DFT results

r2SCAN run on YSc6GaN8 (Pmm2, orthorhombic), point defect As_N (site 4 of 8), 1 in 16 finished: calculated highest occupied to lowest unoccupied eigenvalue gap = 0.179 eV
PBEsol run on Mn2CoAl (F-43m), Cu substituting for Co, 12.5% Cu (remark: doubtful: the moment doesn't fit the electron count, so bands are partly filled on this k-mesh) finished: calculated highest occupied to lowest unoccupied eigenvalue gap = 0.000 eV
r2SCAN+rVV10 run on In2Ga6AsSb7 (Cm), neutral Ga vacancy (site 4 of 6), 48-atom cell finished: calculated highest occupied to lowest unoccupied eigenvalue gap = 0.000 eV
r2SCAN+D3(BJ) run on Sc4H11F (Cm), neutral H vacancy (site 7 of 11), 32-atom cell finished: calculated highest occupied to lowest unoccupied eigenvalue gap = 0.000 eV
r2SCAN run on NbRhCuIn (F-43m, cubic), substitutional vanadium impurity at the Nb site, 1 in 8 finished: calculated highest occupied to lowest unoccupied eigenvalue gap = 0.055 eV
r2SCAN run on In2Ga4As3Sb3 (P31m, trigonal), point defect Si_As, 1 in 9 finished: calculated highest occupied to lowest unoccupied eigenvalue gap = 0.000 eV
GAM run on orthorhombic silicon(IV) sulfide, point defect Pt_Si, 1 in 16 finished: calculated highest occupied to lowest unoccupied eigenvalue gap = 1.085 eV
CAM-B3LYP run on Cu2ZnSiS4 (Pmn21), Zr substituting for Zn, 1 in 4 finished: calculated highest occupied to lowest unoccupied eigenvalue gap = 3.206 eV
BEEF-vdW run on Ga6AsSb5 (C2, monoclinic), point defect Zn_Ga (next to 4 Sb), 1 in 24 finished: calculated highest occupied to lowest unoccupied eigenvalue gap = 0.000 eV
DD-RSH-CAM run on MgPb2S2Se (I4/mmm), Sb substituting for Se, 1 in 5 finished: calculated highest occupied to lowest unoccupied eigenvalue gap = 0.000 eV
vdW-DF2 run on Sn2Si5CGe6 (P1, triclinic) finished: calculated highest occupied to lowest unoccupied eigenvalue gap = 0.000 eV
PBEsol run on ε-indium(II) selenide, point defect Pb_Se (site 1 of 2), 25% Pb finished: calculated highest occupied to lowest unoccupied eigenvalue gap = 0.000 eV
BLYP run on Ba3NiO4 (R-3c, rhombohedral), point defect Si_O (next to 1 Ni), 12.5% Si (remark: doubtful: the moment doesn't fit the electron count, so bands are partly filled on this k-mesh) finished: calculated highest occupied to lowest unoccupied eigenvalue gap = 0.000 eV
RS-DDH run on hexagonal La2O3 (P-3m1), Si substituting for O (6-fold site), 5.56% Si (remark: doubtful: the run may have ended in a false, metastable or unconverged electronic or spin state) finished: calculated highest occupied to lowest unoccupied eigenvalue gap = 0.000 eV
evGW@r2SCAN run on gamma-lithium tetrathiophosphate, point defect N_S (site 2 of 3), 1 in 16 finished: calculated highest occupied to lowest unoccupied eigenvalue gap = 2.877 eV
r2SCAN run on Sn3Ge2Si2 (P1, triclinic), point defect Al_Si (next to 3 Ge and 1 Si), 1 in 8 finished: calculated highest occupied to lowest unoccupied eigenvalue gap = 0.000 eV
r2SCAN+SOC run on InAl3N3P (Pm, monoclinic) finished: calculated highest occupied to lowest unoccupied eigenvalue gap = 0.198 eV
HSE06 run on Ga3As2Sb (P-4m2, tetragonal), point defect V_Ga^0 (site 2 of 3), 24-atom cell finished: calculated highest occupied to lowest unoccupied eigenvalue gap = 0.000 eV
PBEsol run on SC16 GaAs (Pa-3), N substituting for As, 1 in 16 finished: calculated highest occupied to lowest unoccupied eigenvalue gap = 0.000 eV
LDA run on Al4AsSb3 (I-42m, tetragonal), point defect V_As^0, 32-atom cell finished: calculated highest occupied to lowest unoccupied eigenvalue gap = 0.000 eV
HSE06 run on calcium indium oxide (Cmcm, orthorhombic), point defect P_O (next to 2 Ca and 3 In), 1 in 16 finished: calculated highest occupied to lowest unoccupied eigenvalue gap = 1.018 eV, total magnetic moment per cell = 1 μB, maximum local spin moment = 0.416 μB
PBEsol run on β-MoSi2 (P6222), Na substituting for Si, 1 in 18 finished: calculated highest occupied to lowest unoccupied eigenvalue gap = 0.000 eV
DD-r2SCANH run on MgVO3 (Cmcm, orthorhombic) finished: calculated highest occupied to lowest unoccupied eigenvalue gap = 5.621 eV, maximum local spin moment = 0.814 μB
r2SCAN+rVV10 run on Y3VO7 (C2221), neutral Y vacancy (6-fold site), 44-atom cell finished: calculated highest occupied to lowest unoccupied eigenvalue gap = 0.748 eV